We ran MACE-MPA-0+D3(BJ) (machine-learned potential) on calcium zirconate (CaZrO3) [R-3c] and found that its ΔHf is -3.47 eV atom⁻¹. In the lab, CaZrO3 (Pnma) shows a formation enthalpy of -1766.9 kJ/mol, or -3.6625 eV/atom (298 K).
When ordered Mg0.125Zn0.875S0.625Se0.375 [P3m1] is calculated with PET-OMat-S+D3(BJ) (machine-learned potential), the ΔHf is -0.84 eV atom⁻¹.
We ran r²SCAN on CsSbS2 [R3m] and found that its ΔHf is -0.76 eV atom⁻¹.
We ran SOGGA on In3BAs3Sb [Pm] and found that its ΔHf is 0.17 eV atom⁻¹.
When WAlS4 [C2/m] is calculated with optB88-vdW (remark: doubtful: it includes the strain energy of another functional's geometry), the ΔHf is -0.87 eV atom⁻¹.
We ran LDA on CdAlPSe [R3m] and found that its ΔHf is -0.54 eV atom⁻¹.
We ran PBEsol on VMo [Fd-3m] and found that its ΔHf is -0.11 eV atom⁻¹.
When Al4C2SSe [I-4] is calculated with HSE06 (remark: doubtful: it includes the strain energy of another functional's geometry), the ΔHf is -0.61 eV atom⁻¹.
When Sc3RhNi2 [P4/mmm] is calculated with vdW-DF2, the ΔHf is -0.76 eV atom⁻¹.
We ran r²SCAN on ordered Ca3Si0.5Ge0.5O [Fm-3m] and found that its ΔHf is -1.69 eV atom⁻¹.
We ran r²SCAN on MoZnAl2 [I4/mmm] and found that its ΔHf is -0.30 eV atom⁻¹.
We ran r²SCAN on ZrPd5 [Cmmm] and found that its ΔHf is -0.63 eV atom⁻¹.
We ran PBEsol on Hf3As4 [I-43d] and found that its ΔHf is -0.85 eV atom⁻¹.
When In3AsS3 [Cm] is calculated with LDA (remark: doubtful: it includes the strain energy of another functional's geometry), the ΔHf is -0.45 eV atom⁻¹.
When MgPbSn4Se6 [P2/m] is calculated with vdW-DF2, the ΔHf is -0.62 eV atom⁻¹.
When lutetium tantalate (LuTaO4) [I41/a] is calculated with LDA (remark: doubtful: it includes the strain energy of another functional's geometry), the ΔHf is -3.60 eV atom⁻¹.